Simulation summary

Crystal; Symmetry; Case; Theory; Result
Na2LiSb; F-43m; -; optB88-vdW; wavenumber of the lowest-lying optical phonon at the Brillouin zone centre (negative if imaginary) 105.7 cm⁻¹
Y3ScP4; Pm-3m; -; GGA-PBEsol; heat of formation -1.62 eV per atom
mercury sulfide; R3m; -; r²SCAN; "wavenumber of the lowest-lying optical phonon at the Brillouin zone centre (negative if imaginary) 19.00 cm⁻¹; average κL at 300 K 0.879 W/(m K); κL (⊥ c, 300 K) 0.892 W/(m K); direction-averaged lattice contribution to the thermal conductivity at 300 K with every element isotopically pure 0.881 W/(m K)"
YScGa; P4/nmm; -; r²SCAN; mean atomic volume 24.1 Å^3/atom
PtTeCl2; P21/m; -; DSH; calculated Eg 2.38 eV
Mg4Ga4PN3; I4mm; -; PET-OMAD-S (machine-learned potential); heat of formation -0.39 eV per atom
Tl4SbPBi2; I-4; -; MACE-MPA-0 (machine-learned potential); mean atomic volume 37.0 Å^3/atom
Ru3As7P5; P1; -; PET-MAD-S 1.6 (machine-learned potential); mean atomic volume 17.8 Å^3/atom
ordered HgS0.25Te0.75; R3m; in the Cd4STe3 lattice; r2SCAN+SOC; near-Fermi-level density of states (DOS, window half-width ≈ 0.2 eV) 0.036 states/eV per atom
L21 MnFe2Ge; -; -; vdW-DF-cx; "near-Fermi-level density of states (DOS, window half-width ≈ 0.2 eV) 1.036 states/eV per atom; ⟨vF⟩ 1.362 10⁵ m/s; degree of spin polarisation around EF 94.94 %; maximum local spin moment 2.534 μB"
Co3RhSi8; P422; -; HSE; mean atomic volume 12.3 Å^3/atom
PdAg3; I4/mmm; -; HSE; mean atomic volume 16.9 Å^3/atom